When AlN (P63mc) (wurtzite structure, in shear on (11-22) along [-1-123], other stresses relaxed) is calculated with r²SCAN, the strain normal to the plane (at 1.4% shear strain) is 0.1 %, the strain normal to the plane (at 3.5% shear strain) is 0.2 %, the strain normal to the plane (at 7% shear strain) is 0.7 %, the strain normal to the plane (at 10.5% shear strain) is 1.3 %, the strain normal to the plane (at 14% shear strain) is 2.1 % and the strain normal to the plane (at 17.5% shear strain) is 2.9 %. When cubic silicon (Fd$\bar{3}$m) (under (111)[11$\bar{2}$] shear, all other stress components relaxed) is calculated with r²SCAN, the strain normal to the plane (at 21% shear strain) is 0.1 %, the strain normal to the plane (at 24.5% shear strain) is -0.1 %, the strain normal to the plane (at 28% shear strain) is -0.3 %, the strain normal to the plane (at 31.5% shear strain) is -0.7 %, the strain normal to the plane (at 35% shear strain) is -1.0 % and the strain normal to the plane (at 38.5% shear strain) is -1.5 %. We ran r²SCAN on hexagonal silicon carbide (P6$_{3}$mc) (4H polytype, pure shear stress on the (10$\bar{1}$0) plane in the [0001] direction) and found that its strain normal to the plane (at 1.4% shear strain) is 0.0 %, its strain normal to the plane (at 3.5% shear strain) is 0.0 %, its strain normal to the plane (at 7% shear strain) is -0.1 %, its strain normal to the plane (at 10.5% shear strain) is -0.3 %, its strain normal to the plane (at 14% shear strain) is -0.6 % and its strain normal to the plane (at 17.5% shear strain) is -0.9 %. When monoclinic gallium(III) oxide (C2/m) (β-Ga2O3-type structure, b < c < a, β = 104°, equibiaxial tensile strain in the (010) plane, relaxed along the plane normal) is calculated with r²SCAN (remark: past the first instability in r2SCAN), the strain normal to the plane (at 14% biaxial strain) is -3.8 % and the strain normal to the plane (at 16% biaxial strain) is -3.7 %.